Within HSE06 hybrid DFT, y-YDS (12-1) (terminated by 2 O, with 2 O and O beneath, from the bulk band edges) is found to have an electron affinity of 2.49 eV. Within r2SCAN meta-GGA, orthorhombic magnesium tin nitride (100) (MgSnN2-terminated, with MgSnN2 beneath, from the bulk band edges) is found to have an electron affinity of 3.97 eV. GeO6SrTe (11-20) [P312, #149] (terminated by 2 O, with O beneath, from the bulk band edges) was studied in r2SCAN meta-GGA, where its electron affinity equals 4.03 eV. Within HSE06 hybrid DFT, the (10-14) surface of AgBiS2 [R-3m] (ending in AgBiS2 over AgBiS2, from the bulk band edges) is found to have an electron affinity of 3.62 eV.